First-principles data

1. BaCa4Te5 (I4/mmm): r²SCAN+rVV10 (remark: the crystal is unstable) ΔE_rxn for Te(s) release 3.72 eV per Te atom